Within rev-vdW-DF2, c-[C(CH₂CH₃)(SiI₂)CHCHCHCH] adsorbed on CoSi₂(111) with Si termination (remark: some starts fell apart, so it may be short-lived) is found to have a C-Si bond length within the adsorbate of 1.96 Å and a longest Si-I bond length within the adsorbate of 2.69 Å.
Within rev-vdW-DF2, SiF(CH₃)₃/Pt(111) is found to have a C-Si bond length within the adsorbate of 1.87 Å and a Si-F bond length within the adsorbate of 1.62 Å.